Simulation summary

- Nb_3 on bare Si(100)-p(2×2) with tilted (buckled) dimers, lowest-energy structure found, unreacted with the surface: r2SCAN+rVV10 (remark: this method missed its lab check; may include a change of the surface itself; an atom lies within the surface; the intact adatom is only metastable; a much lower form may have been missed; rests on an intact structure that is metastable against reacting with the surface; the flat form isn't level) binding energy per atom relative to isolated adatoms (positive = bound) 0.19 eV, energy required to detach a single atom from the cluster onto the bare surface as an isolated adatom 0.52 eV